First-principles data

Measurements on KCN (Fm-3m) at ambient pressure find a refractive index of 1.41 (single crystal, at 589 nm, 298 K). With HSE06+BSE, we obtain for KCN [Cc] (2 GPa) a binding energy of the lowest direct exciton of 2.520 eV, an energy of the lowest bright exciton of 4.128 eV, a reflectance at 589 nm of 5.505 % and a refractive index at 589 nm of 1.613.
As measured, CaF2 (Fm-3m) has an exciton binding energy of 1 eV (single crystal, from exciton peak to conduction band bottom, spectra accuracy about 0.6 eV, X-ray emission/quantum yield spectra) and a refractive index of 1.4339 (fluorite, at 589 nm). Calculations on fluorite CaF<sub>2</sub> with HSE06+BSE yield a binding energy of the lowest direct exciton of 1.325 eV, an energy of the lowest bright exciton of 8.271 eV and a refractive index at 589 nm with excitons of 1.571.
With HSE06+BSE, we obtain for NaClF [I4/mmm] a binding energy of the lowest direct exciton of 2.971 eV.
Calculations on C<sub>14</sub>H<sub>10</sub>N<sub>4</sub>O<sub>4</sub> [P-1] (2 GPa) with HSE06+BSE yield a binding energy of the lowest direct exciton of 2.651 eV.